Calculated properties

crystal; space group; theory; remark; result
Li₂SrNpBr₈; P1̄; r²SCAN+U; -; "sizes of spin moments (with spin-orbit coupling, Np) 2.83 μB; net spin moment (with spin-orbit coupling) 2.88 μB per formula unit"
MgNiCoF₆; P3̄1c; HSE06 hybrid DFT; -; "sizes of the largest moments within atomic spheres (Co) 2.65 μB; sizes of the largest moments within atomic spheres (Ni) 1.78 μB"
C16H13N3S2; P21; r²SCAN+rVV10; -; "electron mass (along b) 2.7 m_e; electron mass (at 2° from a) 4.6 m_e; electron mass (at 2° from the normal to the ab plane) 45 m_e"
PrCuIn; P-62m; r2SCAN meta-GGA; -; "interband ε2 (3 eV) 17; interband ε2 (5 eV) 7.2"
ZrZnSi; Pnma; r2SCAN meta-GGA; metallic, and in good metals electrons carry most of the heat; "bulk over shear modulus 1.54; longitudinal sound speed 6.27 km/s; transverse sound speed 3.70 km/s; mean sound speed 4.10 km/s; Debye temperature 481 K; minimum lattice thermal conductivity 1.2 W/(m K)"
Y₃Sc₅; Pmm2; r2SCAN meta-GGA; -; "shear modulus 30.4 GPa; Young's modulus 75.5 GPa; Poisson ratio 0.24; density 3.63 g/cm³; hydrostatic bulk modulus 48.3 GPa; universal anisotropy index 0.06"
Cs₂Cd₃F₈; C2/m; r²SCAN shifted to the HSE06 gap; -; "refractive index at 589 nm (at 8° from a) 1.48; refractive index at 589 nm (nearly perpendicular to the ab plane) 1.48; refractive index at 589 nm (along b) 1.49"
Sr3Rh2Sn4; C2/m; r2SCAN meta-GGA; -; "mean Bader basin volume (Sr) 20.6 Å³; mean Bader basin volume (Rh) 25.0 Å³; mean Bader basin volume (Sn) 33.5 Å³"